MnAg2 in P4/nmm, tetragonal by DFT-PBEsol (remark: not the ground state) → calculated E_gap 0.00 eV